Computed values

Formula	Symmetry	Case	Method	Remark	Theoretical electronic band gap [eV]
InAlNb₆	Pm-3	-	HSE03	-	0.00
PtTiGeSi	P4mm	-	PBEsol	-	0.00
Rb2CaBr4	I4/mmm	-	evGW@r2SCAN	-	7.49
Zn4Sn3SiP8	C2	+1.2% biaxial strain in the (001) plane	HSE12s	-	1.85
CaSnTe2	P4/mmm	-	HSE06	doubtful	0.48
HfNi3Si4	Pm	-4.5% biaxial strain in the (010) plane, other dimensions held	HSE06	-	0.00
AlIrLu	P-62m	-	HSE12s+SOC	-	0.00
strontium aluminum niobate	P4/mmm	-	HSE12	-	2.28
MnAuO₂	R-3m	-	PBEsol+DMFT	-	0.36
NbPSe	P4/nmm	-	PBEsol+DMFT	-	0.00
Ni₄PdCoPt₂Si₄	Amm2	-0.5% biaxial strain in the (001) plane	HSE06	-	0.00
AgNiCoSb₄	C2/m	-1% biaxial strain in the (010) plane	r2SCAN	-	0.00